HSE06 band edges on the r2SCAN+rVV10 line-up predicts that a short-circuited CoAl(001)/Al0.67Sc0.33N(0001)/CoAl(001) capacitor with a wurtzite film and Al-terminated electrodes (thickness 8 cation layers, zigzag-chain ordering of the minority cation, CoAl in the CsCl structure strained to the film's in-plane lattice, single domain, abrupt interfaces) (remark: this method missed its lab check; sensitive to spin) has an electron SBH at the interface on the tail side of the polarization vector of 0.97 eV, an electron barrier height for polarization directed toward the interface of 1.88 eV, a hole barrier Φh at the interface with negative bound polarization charge of 3.33 eV and a hole barrier Φh at the interface with positive bound polarization charge of 2.42 eV.
spin-polarized r2SCAN+rVV10 on geometries relaxed without spin predicts that a shorted capacitor of polar (Pca21) HfO2 (111) between V-ended VN(111) electrodes (6 cation planes thick, rock-salt VN strained to fit the film, abrupt single-domain model, polarization counted from cubic fluorite) (remark: the same calculation in HSE06 missed its lab check; the electrode is strained by up to 7.3%; an electrode reconstructed) has an electron SBH at the interface on the tail side of the polarization vector of 1.31 eV, an electron barrier height for polarization directed toward the interface of 1.52 eV, a hole barrier Φh at the interface with negative bound polarization charge of 3.65 eV and a hole barrier Φh at the interface with positive bound polarization charge of 3.44 eV.